* Ta3W2Mo2P7 (P3m1): HSE06 DOS near E_F (about ±0.4 eV) 0.283 states/eV per atom
* Sc4GaTe2Se (P2/m), neutral point defect Va(Te) (site 1 of 2), 32-atom supercell: r²SCAN+SOC DOS near E_F (about ±0.4 eV) 0.436 states/eV per atom
* ZrTiNbN3 (I4mm), neutral Nb vacancy, 30-atom cell: optB88-vdW DOS near E_F (about ±0.4 eV) 0.331 states/eV per atom
* Sc4AgAl3 (Pmmm), neutral point defect Al(Sc) (next to 4 Ag and 4 Al), 32-atom supercell: rMS-RPBEl DOS near E_F (about ±0.4 eV) 0.615 states/eV per atom
* PdW15 (R-3m), distant pair: HISS DOS near E_F (about ±0.4 eV) 0.367 states/eV per atom
* TiO (P-62m), Ru substituting for Ti (6-fold site), 1 in 18: PBEsol DOS near E_F (about ±0.4 eV) 0.232 states/eV per atom
* NiCu6Al (P4/mmm): r²SCAN+rVV10+SOC DOS near E_F (about ±0.4 eV) 0.366 states/eV per atom
* La3Pt2NiZn3 (P-62m): mBEEF DOS near E_F (about ±0.4 eV) 0.638 states/eV per atom
* Fe3Ge (Pm-3m), point defect Mn(Fe), substitution level 1/24: PBEsol DOS near E_F (about ±0.4 eV) 0.887 states/eV per atom, spin polarization around the Fermi energy -48.35 %, net spin magnetization integrated over the cell 50.5 μ_B, maximum local spin moment 2.243 μ_B
* Sc3Hf2Ti3N8 (C2/m): r2SCAN DOS near E_F (about ±0.4 eV) 0.335 states/eV per atom, enthalpy of mixing ΔH_mix from the R-3m end members Sc3Hf5N8 and Sc3Ti5N8 14.51 meV/atom
* MgScTiS4 (Imma), point defect Co(Ti), substitution level 1/4: HSE06 DOS near E_F (about ±0.4 eV) 0.003 states/eV per atom, net spin magnetization integrated over the cell 5 μ_B, maximum local spin moment 2.646 μ_B
* Ba3Sc2O7 (I4/mmm): SCAN+rVV10 DOS near E_F (about ±0.4 eV) 0.947 states/eV per atom
* Fe3Ni5 (R3m): PBEsol DOS near E_F (about ±0.4 eV) 1.300 states/eV per atom, spin polarization around the Fermi energy -37.58 %, maximum local spin moment 2.458 μ_B
* TiMnTe4 (P-3m1), point defect Nb(Ti), substitution level 1/4: r²SCAN+rVV10 DOS near E_F (about ±0.4 eV) 0.500 states/eV per atom, spin polarization around the Fermi energy 35.35 %, maximum local spin moment 3.630 μ_B
* Cr3Si (Pm-3n), Ta substituting for Cr, 1 in 24: LDA DOS near E_F (about ±0.4 eV) 0.687 states/eV per atom
* ordered Cr2In0.5Al0.5C (P-6m2): HSE06 (remark: doubtful: a missing or small moment may come from starting with too little spin, or none) DOS near E_F (about ±0.4 eV) 0.372 states/eV per atom
* half-Heusler YbPtSb, neutral point defect Yb(i), 24-atom supercell: HSE12 DOS near E_F (about ±0.4 eV) 0.573 states/eV per atom
* Y2CoNiB2N2 (P-4m2), neutral Co interstitial, 32-atom cell: PBEsol DOS near E_F (about ±0.4 eV) 0.364 states/eV per atom, spin polarization around the Fermi energy -5.35 %, net spin magnetization integrated over the cell 1.079 μ_B, maximum local spin moment 0.598 μ_B
* Co10InRh3Ni2 (Pm): HSE06 DOS near E_F (about ±0.4 eV) 0.330 states/eV per atom, spin polarization around the Fermi energy -26.71 %, maximum local spin moment 2.208 μ_B
* ErPd2Si2 (I4/mmm): r2SCAN DOS near E_F (about ±0.4 eV) 0.924 states/eV per atom, spin polarization around the Fermi energy -50.12 %, maximum local spin moment 2.873 μ_B; vs experimental value: ordered moment = 8.8 μB (for Er)
* TiPdAu6 (C2/m), point defect Zn(Pd), substitution level 1/4: PBEsol DOS near E_F (about ±0.4 eV) 0.558 states/eV per atom
* Cs2IrCl4Br2 (I4/mmm), point defect Sb(Ir), substitution level 1/4: PBEsol DOS near E_F (about ±0.4 eV) 0.591 states/eV per atom, spin polarization around the Fermi energy -19.68 %, net spin magnetization integrated over the cell 2.01 μ_B, maximum local spin moment 0.415 μ_B
* La6Rh2CoAu (R3), Ir substituting for Rh (next to 1 Au and 6 La), 1 in 8: r2SCAN DOS near E_F (about ±0.4 eV) 0.812 states/eV per atom
* V2Ir3Al (P4/mmm), point defect In(Al), substitution level 1/4: HSE06 DOS near E_F (about ±0.4 eV) 0.595 states/eV per atom